Q: What does LDA give for SrSnSe2 (R-3m) (remark: doubtful: it includes the strain energy of another functional's geometry)?
A: The formation energy is -1.20 eV atom⁻¹.

Q: What does GW (G₀W₀@r2SCAN) give for Au2ZnSiTe4 (I-4)?
A: The computed bandgap is 0.49 eV.

Q: What does r2SCANh+SOC give for GaAlSe3 (Cc)?
A: The computed bandgap is 2.43 eV.

Task: estimate the revTPSS result for AgSbS (C2/m) (at 4.5 GPa).
Answer: mean atomic volume 21.1 Å3/atom

Task: estimate the SevenNet-0 (machine-learned potential) result for CdIn4P4Se (R3m) (shear strain of +2.4% between the [1-100] and [11-20] directions) (remark: without LO-TO splitting).
Answer: top zone-centre optical mode 318 cm-1

Q: What does rVV10 give for ordered Hf0.5Zr0.5S2 (P2/m) (-2% uniaxial strain parallel to [010])?
A: The lowest optical-branch frequency at the BZ center (negative for an imaginary mode) is 20.78 cm-1.

Q: What does PET-OMat-S (machine-learned potential) give for ScRhCu2 (I4/mmm)?
A: The elastic constant C44 is 75.86 GPa, the Poisson's ratio (Voigt–Reuss–Hill average) is 0.322, the aggregate compressional wave velocity V_P is 5.068 km s⁻¹, the S-wave velocity of the polycrystalline material is 2.597 km s⁻¹ and the Debye characteristic temperature from elastic data is 356.8 K.

Task: estimate the r2SCAN+SOC result for CsCdBiCl6 (P312).
Answer: average electron effective mass 2.41 m_e

Q: What does r²SCAN give for Sc4GeO8 (C2/m)?
A: The static dielectric constant κ is 14.9.

Q: What does PET-OMat-S (machine-learned potential) give for LaFeSi3 (I4mm)?
A: The mean atomic volume is 17.1 Å3/atom.

Q: What does HSEsol give for ordered BeSiP1.5Sb0.5 (C2)?
A: The computed E_g^dir is 1.383 eV.

Task: estimate the PBEsol result for CdHg5S2Se4 (P1) (+1% (001) biaxial strain, out-of-plane dimension fixed).
Answer: lowest optical-branch frequency at the BZ center (negative for an imaginary mode) 23.51 cm-1

Task: estimate the LDA result for Ga3AlP2As2 (R3m) (+1% biaxial strain in the (11-20) plane).
Answer: strain energy per atom 2.267 meV per atom and mean biaxial stress (tension positive) 1.715 GPa

Task: estimate the PBEsol result for Ba2SrCaCd (P4/mmm).
Answer: bulk modulus 15 GPa

Q: What does HISS give for RbBrF2 (P63/mmc)?
A: The computed bandgap is 5.52 eV.

Task: estimate the rVV10 result for orthorhombic GeS (-1.6% uniaxial strain parallel to [001]).
Answer: lowest optical-branch frequency at the BZ center (negative for an imaginary mode) 39.37 cm-1